Calculated properties

Calculations on monoclinic Au₂NbTi₂B₄ [C2/m] with r2SCAN yield a volume of 11.8 Å³ per atom.
With r2SCAN, we obtain for ScInSe3 [R3m] an electronic permittivity by r2SCAN of 8.14.
Calculations on rhombohedral Sc₆NaSiBr₁₂ [R3̄] with r2SCAN yield a volume of 27.7 Å³ per atom.
Calculations on NbCoAl [Cmcm] with PBEsol yield a density of 7.26 g/cm³, an energy above competing phases of 46 meV/atom and a states at Fermi level of 1.22 per eV per atom.